compound & space group & theory & result \\
\hline
La$_{2}$Pt$_{3}$Si & Pmm2 & DFT (r2SCAN) & density 11.02 g/cc; decomposition energy ΔE$_{d}$ (compound minus competing phases) 38 meV atom⁻¹; E$_{coh}$ per atom 6.13 eV per atom; DOS at E$_{F}$ 0.53 per eV per atom \\
La3BiSe2 & P-3m1 & DFT (r2SCAN) & density 6.96 g/cc; decomposition energy ΔE$_{d}$ (compound minus competing phases) 21 meV atom⁻¹; E$_{coh}$ per atom 5.11 eV per atom; DOS at E$_{F}$ 0.47 per eV per atom \\
CdIn2GeN4 & I-42m & r2SCAN+rVV10 & density 6.88 g/cc; decomposition energy ΔE$_{d}$ (compound minus competing phases) 12 meV atom⁻¹; E$_{coh}$ per atom 3.86 eV per atom \\
Cu3Ti4O12 & Immm & r2SCAN+U & density 4.84 g/cc; decomposition energy ΔE$_{d}$ (compound minus competing phases) 78 meV atom⁻¹ \\